Q: What does scalar-relativistic PBE0 give for the Co–Sr pair (neutral atoms, isolated) (lowest state found, head-on (180° c.m. scattering), c.m. energies) (remark: not checked against measurements)?
A: The distance of closest approach (at 1 eV) is 1.914 Å, the distance of closest approach (at 3 eV) is 1.706 Å, the distance of closest approach (at 10 eV) is 1.458 Å, the distance of closest approach (at 30 eV) is 1.246 Å, the distance of closest approach (at 100 eV) is 1.004 Å and the distance of closest approach (at 300 eV) is 0.799 Å.

Q: What does r2SCAN+rVV10 give for Hf₀.₅Zr₀.₅O₂ (Pca2₁) doped with Ti at 6.25% of the cation sublattice (film orientation (001), biaxial strain +1%, alloy model: one Hf₁₅Zr₁₅Ti₂O₆₄ SQS, domain state: single, tensor axes: 1 = long axis, 3 = P direction from the fluorite reference)?
A: The clamped-ion piezoelectric constant e33 is 0.63 C/m², the internal-strain part of the piezoelectric constant e33 is -2.82 C/m² and the clamped-ion elastic constant C33 is 433 GPa.

Task: estimate the ωB97M-V/C-PCM//B3LYP-D4 result for the reaction of HBr with Ga(OH)₂(H₂O)–OGa(OH)₂(H₂O) (model compound for Ga₂O₃) that cleaves the Ga–O linkage in aqueous solution (3 additional explicit water molecules, 1 M preassociated etchant, incoming ligand binds to the metal first) (remark: this method missed its lab check; includes the metal's uptake of water; the metal may hold too few waters; forms with a further bridge, which can be much lower, were left out).
Answer: Gibbs energy of the reactant complex relative to the separated reactants (25 °C) -7.0 kJ/mol, Gibbs energy of the intermediate relative to the separated reactants (with the bond whole and a new group other than water on the metal, 25 °C) -55.4 kJ/mol, Gibbs energy of the second transition state relative to the separated reactants (Ga-O breaks, 25 °C) -25.9 kJ/mol and Gibbs energy of the product complex relative to the separated reactants (25 °C) -46.2 kJ/mol

Task: estimate the harmonic transition-state theory on r2SCAN+rVV10//rev-vdW-DF2 result for the loss of one F atom from adsorbed AlClF to the Al/Co-terminated CoAl(110) surface, leaving AlCl* and F* (remark: the same calculation in rev-vdW-DF2 missed its lab check on barriers; the slab's lower magnetic state isn't used).
Answer: log10 of the forward rate constant in s⁻¹ (200 °C) 5.2, log10 of the forward rate constant in s⁻¹ (300 °C) 6.5, log10 of the forward rate constant in s⁻¹ (400 °C) 7.4 and log10 of the backward rate constant in s⁻¹ (300 °C, per site at unit coverages) 11.2